Calculated properties

In2GaBi (P4/mmm) by r²SCAN+rVV10 → nearest-neighbour In–Ga distance 3.06 Å, nearest-neighbour In–Bi distance 3.40 Å
C8H8Ag2N6O11Zn (P-1) by HSE06 → theoretical electronic band gap 3.8 eV
frolovite (Ca[B(OH)4]2) by HSE06 → theoretical electronic band gap 7.7 eV
Gd2Mo2O7 (I41/a) by r²SCAN+U → valence band effective density of states Nv at 300 K 1.7e+20 cm⁻³, separation of the two highest valence bands in the VBM spin channel 0.06 eV, separation of the valence-band edges of the two spin channels 2.11 eV
La2Cd2AsPO2 (P4mm) by r²SCAN shifted to the HSE06 gap → theoretical energy difference ΔE (absorption onset minus band gap) 0.11 eV, optical absorption edge at 10 μm⁻¹ (direct transitions only) 2.67 eV, coefficient of direct absorption for 589 nm light 1.3 per μm, theoretical maximum power conversion efficiency of a 0.5 μm thick solar cell from direct absorption 19.6 %
Ni4In3Ga2 (C2/m) by r2SCAN → average Ni Bader charge -0.44 e, average In Bader charge 0.46 e, average Ga Bader charge 0.20 e
Ca3Ni6IrB2 (R-3m) by r2SCAN → plasma frequency 2.83 eV, root-mean-square Fermi velocity 2.70 ×10⁵ m/s, ρ0 × λ 18.2 ×10⁻¹⁶ Ω m², lowest plasma frequency ωp 2.59 eV, ωp,max 3.25 eV, best-axis ρλ 14.6 ×10⁻¹⁶ Ω m²
NbMo (Imma) by r2SCAN → interband ε2 at 0.5 eV 50, interband ε2 at 0.75 eV 62, interband ε2 at 1 eV 46, interband ε2 at 1.25 eV 35, interband ε2 at 1.5 eV 29, interband ε2 at 2 eV 25